DFT results

Q: What does HSE06 give for SrCu2SiS3Se (space group P1)?
A: The calculated bandgap is 2.60 eV.

Task: estimate the PBEsol+SOC result for CsOsF6 (space group R-3m) (+1.2% shear strain between [1-100] and [11-20]).
Answer: largest single-site spin moment (m_max) 2.024 μB and highest atom-resolved orbital moment mL in absolute value 0.146 μB

Task: estimate the LDA result for Ga2AlBN4 (space group P-42m) ((001)-plane biaxial strain: -0.75%).
Answer: calculated minimum direct energy gap 2.973 eV

Task: estimate the optB88-vdW result for CdInGaSiO6 (space group R3).
Answer: electron effective mass 0.20 m₀